First-principles data

r2SCAN+rVV10 predicts that C17H12BrNO (space group P-1) has an energy separation between the two highest valence bands of 0.04 eV. r2SCAN gives tetragonal Sr2ZnMoO6 an energy separation between the two highest valence bands of 0.00 eV. r2SCAN+rVV10 predicts that C14H14O3 (space group P21) has an energy separation between the two highest valence bands of 0.00 eV. r2SCAN predicts that CsAg(SeO4)2 (space group C2/m) has an energy separation between the two highest valence bands of 0.09 eV. r2SCAN+rVV10 predicts that Pb(AsF6)2 (space group P-4m2) has an energy separation between the two highest valence bands of 0.38 eV. r2SCAN+rVV10 gives C30H14F10 (space group P-1) an energy separation between the two highest valence bands of 1.05 eV. r2SCAN+rVV10 gives TiSnS3 (space group Pnma) an energy separation between the two highest valence bands of 0.21 eV. r2SCAN+rVV10 gives Ga4TeSe3 (space group P63mc) an energy separation between the two highest valence bands of 0.00 eV.